* O vacancy with 2 N in place of 2 O beside it near the interface of monoclinic HfO2(001) on amorphous SiO2, 0.7 Å into the monoclinic HfO2 from interface 1: HSE06 hybrid DFT (remark: one site in one model; this method missed its lab check) transition level above valence band of monoclinic HfO2 (0/-1) 4.74 eV